Computed values

Task: estimate the HSE06 hybrid DFT result for the (101) surface of Rb2MoS4 (Pnma) (ending in Rb over 2 S, S, Mo, Rb, RbS2 and S, from the bulk band edges).
Answer: IP 5.48 eV

Q: What does HSE06 hybrid DFT give for NaAlP2S6(110) (Fdd2, no. 43) (outermost layer 2 S (out of 6 S), subsurface 4 S (out of 6 S) and P, from the bulk band edges)?
A: The IP is 7.28 eV.

Task: estimate the r²SCAN+rVV10 result for C3H9AsN6O4(010) (P-1, no. 2) (outermost layer H, subsurface N, from the bulk band edges).
Answer: IP 6.09 eV

Q: What does r²SCAN+U give for Sr3Mn2O8(0001) (R-3m, no. 166) (outermost layer Sr, subsurface 3 O, from the bulk band edges)?
A: The IP is 3.75 eV.

Task: estimate the r2SCAN meta-GGA result for BaIrSbO6(10-10) (P312, no. 149) (outermost layer Sb, subsurface 2 O, from the bulk band edges).
Answer: IP 5.46 eV

Task: estimate the r2SCAN meta-GGA result for NaPTeO5(10-1) (P-1, no. 2) (outermost layer Na, subsurface O, from the bulk band edges).
Answer: IP 5.85 eV

Task: estimate the r²SCAN+rVV10 result for Pb9O4Br10(110) (P4/n, no. 85) (outermost layer half a layer of Br, subsurface Br and Pb, from the bulk band edges).
Answer: IP 6.60 eV

Task: estimate the HSE06 hybrid DFT result for a (011) slab of CsCuBr3 (cesium copper tribromide) (C2221, no. 20) (outermost layer half a layer of Br, subsurface CuBr, from the bulk band edges).
Answer: IP 7.03 eV

Task: estimate the r²SCAN+U result for a (101) slab of Ti2O3 (titanium(III) oxide) (Immm, no. 71) (outermost layer Ti, subsurface O, from the bulk band edges).
Answer: IP 2.75 eV

Q: What does HSE06 hybrid DFT give for a (110) slab of MnCrO4 (manganese chromate) (Cmcm, no. 63) (outermost layer O, subsurface Cr and 2 O, from the bulk band edges)?
A: The IP is 8.38 eV.

Task: estimate the r2SCAN meta-GGA result for Gd3ScO6(10-11) (R-3, no. 148) (outermost layer half a layer of Gd, subsurface O, from the bulk band edges).
Answer: IP 5.24 eV

Q: What does r²SCAN+U give for Y2CuFeO6(010) (P21/c, no. 14) (outermost layer 2 O, subsurface Y, from the bulk band edges)?
A: The IP is 6.02 eV.

Task: estimate the HSE06 hybrid DFT result for PtAuF6(100) (P-1, no. 2) (outermost layer half a layer of AuF2, subsurface F, from the bulk band edges).
Answer: IP 9.37 eV

Task: estimate the r2SCAN meta-GGA result for the (001) surface of DyTaO4 (P2/c) (ending in O over O and DyTa, from the bulk band edges) (remark: 4f levels left out).
Answer: IP 7.91 eV

Q: What does r²SCAN+rVV10 give for the (001) surface of Ag2BeSiTe4 (I-4) (ending in half a plane of AgBe over 2 Te, from the bulk band edges)?
A: The IP is 5.46 eV.

Task: estimate the HSE06 hybrid DFT result for half-Heusler NbRuSb(111) (outermost layer Sb, subsurface Ru, from the bulk band edges).
Answer: IP 5.09 eV

Q: What does HSE06 hybrid DFT give for a (110) slab of BaZnF4 (barium zinc fluoride) (Cmc21, no. 36) (outermost layer F, subsurface Ba, from the bulk band edges)?
A: The IP is 7.67 eV.

Q: What does HSE06 hybrid DFT give for the (10-14) surface of ZrNb3(PO4)6 (R3) (ending in Nb2O4 over O, from the bulk band edges)?
A: The IP is 5.89 eV.

Task: estimate the r2SCAN meta-GGA result for Sc2(HPO3)3(10-10) (P63/m, no. 176) (outermost layer H, subsurface P, from the bulk band edges).
Answer: IP 7.53 eV

Task: estimate the r2SCAN meta-GGA result for a (100) slab of NaBC4O8 (sodium bis(oxalato)borate) (Cmcm, no. 63) (outermost layer O, subsurface O and C, from the bulk band edges).
Answer: IP 8.01 eV

Q: What does HSE06 hybrid DFT give for the (011) surface of Mn3(AsO4)2 (P21/c) (ending in half a plane of O over Mn, half a plane of O and As, from the bulk band edges)?
A: The IP is 7.10 eV.

Q: What does r2SCAN meta-GGA give for the (11-20) surface of In6WO12 (R-3) (ending in In over O, O, In and O, from the bulk band edges)?
A: The IP is 6.14 eV.

Task: estimate the HSE06 hybrid DFT result for K2Be(SeO4)2·2H2O(100) (P21/c, no. 14) (outermost layer O, subsurface O and H, from the bulk band edges).
Answer: IP 8.37 eV

Q: What does HSE06 hybrid DFT give for RuSbAs(010) (Pmn21, no. 31) (outermost layer Sb, subsurface Ru, from the bulk band edges)?
A: The IP is 5.33 eV.

Q: What does r2SCAN meta-GGA give for SrCa2O3(10-11) (P-3m1, no. 164) (outermost layer half a layer of Sr, subsurface O, from the bulk band edges)?
A: The IP is 3.56 eV.

Task: estimate the r²SCAN+rVV10 result for VPS4(11-1) (C2/m, no. 12) (outermost layer S, subsurface S, P and V, from the bulk band edges).
Answer: IP 6.00 eV

Q: What does r²SCAN+U give for Ni3Se4O10Cl2(010) (C2/m, no. 12) (outermost layer 3 O, subsurface Ni, from the bulk band edges)?
A: The IP is 6.80 eV.

Q: What does r2SCAN meta-GGA give for the (010) surface of GeAs2O7 (P-1) (ending in half a plane of Ge over O, from the bulk band edges)?
A: The IP is 9.05 eV.

Q: What does HSE06 hybrid DFT give for Cd4Te3S(001) (Pmm2, no. 25) (outermost layer half a layer of Cd, subsurface 2 Te, from the bulk band edges)?
A: The IP is 5.41 eV.

Q: What does HSE06 hybrid DFT give for MgBe2N2(10-12) (P-3m1, no. 164) (outermost layer half a layer of Mg, subsurface Be, from the bulk band edges)?
A: The IP is 3.97 eV.

Q: What does r²SCAN+rVV10 give for the (001) surface of Rb2Pd3Se4 (Fddd) (ending in Rb over 2 Se, from the bulk band edges)?
A: The IP is 3.76 eV.

Task: estimate the r²SCAN+U result for GeVO4(310) (I41md, no. 109) (outermost layer 2 O, subsurface GeV, from the bulk band edges).
Answer: IP 7.12 eV